non-crystalline InGaZnO4, O atom (bonded to 2 In and 1 Zn; 2.88 Å from the defect) at an O vacancy holding one H (charge +1; as H on metal; the missing O was bonded to 2 In and 2 Zn; nearest metals Zn at 1.9 Å, In at 2.0 Å, In at 2.4 Å, Zn at 2.5 Å and Zn at 3.8 Å) by r2SCAN meta-GGA (remark: such values missed their lab check; a learned potential made the glass) → C_Q(¹⁷O) 3.69 MHz, asymmetry parameter η of the electric field gradient tensor 0.35